{"formula": "Cd2ZnS3", "sg": "#156", "xc": "GLLB-SC", "calculated smallest direct gap [eV]": 2.380}
{"formula": "WAs2(110)", "sg": "#12", "case": "6.2 Å slab", "xc": "PBE", "density of states within about 0.2 eV of the Fermi level [states/eV per atom]": 0.655}
{"formula": "NiCuIn(11-20)", "sg": "#156", "case": "4.3 Å slab", "xc": "PET-OMat-S (machine-learned potential)", "surface energy [J/m²]": 0.99}
{"formula": "NbWS3Se", "sg": "#156", "case": "Mo substitutional on Nb, 1 out of 4", "xc": "PW91", "remark": "doubtful", "density of states within about 0.4 eV of the Fermi level [states/eV per atom]": 0.324}